Simulation summary

[r²SCAN+rVV10] hydroxylated rutile SnO2(110), with 4.7 terminal OH and 4.7 bridging OH per nm², reaction O-SnMe3* + H2O → O-SnMe2(OH)* + CH4 (co-reactant's ligand exchange; following O-H* + SnMe4 → O-SnMe3* + CH4; the grafted Sn is bonded to one O of the surface), 1.29 nm² cell (remark: other bonds change too; sensitive to the slab's thickness): length of the new Sn-O bond in the product = 1.99 Å, length of the new H-O bond in the product = 1.04 Å
[r²SCAN+rVV10] hydroxylated bixbyite In2O3(111) with 3.4 bridging OH/nm², reaction O-H* + Sn(OMe)4 → O-Sn(OMe)3* + MeOH (first ligand exchange), periodic surface cell, 1.78 nm²: length of the new Sn-O bond in the product = 1.93 Å